Crystal  Case  Functional  Remark  Integrated molar absorption coefficient summed over their IR stretching bands (before the step, field normal to the surface) [km/mol]
Si(100)-(2×1), with one H on each dimer atom  cell's unreacted Si-H bonds (7, held in place) around the step Si-H* + Hf(NEtMe)4 → Si-NEtMe* + HfH(NEtMe)3, 1.2 nm² cell  PBEsol Born charges  not checked against measurements; rough, from few k-points  95